Within r²SCAN+rVV10, w-AlN:(Zn,O) with Zn substituting 4.17% of cations and O substituting 4.17% of anions (stress-free, one quasi-random Al46Zn2N46O2 cell) (remark: this method missed its lab check) is found to have an in-plane optical dielectric constant (perpendicular to c) of 4.19 and an electronic dielectric constant along [0001] of 4.38.
scandium-doped wurtzite AlN (4.17% of cation sites) (stress-free, one quasi-random Al46Sc2N48 cell) was studied in PBEsol (remark: the same calculation in r2SCAN+rVV10 missed its lab check), where its in-plane optical dielectric constant (perpendicular to c) equals 4.65 and its electronic dielectric constant along [0001] equals 4.89.
wurtzite AlN with Ge on 12.5% of the cation sites and compensating vacancies on 4.17% of the cation sites (stress-free, one quasi-random Al40Ge6N48 cell) was studied in r2SCAN (remark: the same calculation in r2SCAN+rVV10 missed its lab check), where its in-plane optical dielectric constant (perpendicular to c) equals 4.33 and its electronic dielectric constant along [0001] equals 4.51.
lanthanum-doped wurtzite Al0.83Sc0.17N (12.5% of cation sites) (stress-free, one quasi-random Al34Sc8La6N48 cell) was studied in HSE06 (remark: the same calculation in r2SCAN+rVV10 missed its lab check), where its in-plane optical dielectric constant (perpendicular to c) equals 5.01 and its electronic dielectric constant along [0001] equals 5.17.
cadmium-doped wurtzite ZnO (16.7% of cation sites) (stress-free, one quasi-random Zn40Cd8O48 cell) was studied in r2SCAN (remark: the same calculation in r2SCAN+rVV10 missed its lab check), where its in-plane optical dielectric constant (perpendicular to c) equals 4.73 and its electronic dielectric constant along [0001] equals 4.76.
Within HSE06, wurtzite AlN with In on 16.7% of the cation sites and Gd on 16.7% of the cation sites (stress-free, one quasi-random Al32In8Gd8N48 cell) (remark: the same calculation in r2SCAN+rVV10 missed its lab check) is found to have an in-plane optical dielectric constant (perpendicular to c) of 4.99 and an electronic dielectric constant along [0001] of 5.13.
Within r2SCAN, wurtzite Al0.67Sc0.33N with Y on 16.7% of the cation sites ((0001) film at +1% biaxial strain, one quasi-random Al24Sc16Y8N48 cell) (remark: the same calculation in r2SCAN+rVV10 missed its lab check) is found to have an in-plane optical dielectric constant (perpendicular to c) of 5.40 and an electronic dielectric constant along [0001] of 5.62.
Within LDA, scandium-doped wurtzite AlN (8.33% of cation sites) ((0001) film at +3% biaxial strain, one quasi-random Al44Sc4N48 cell) (remark: the same calculation in r2SCAN+rVV10 missed its lab check) is found to have an in-plane optical dielectric constant (perpendicular to c) of 4.76 and an electronic dielectric constant along [0001] of 4.99.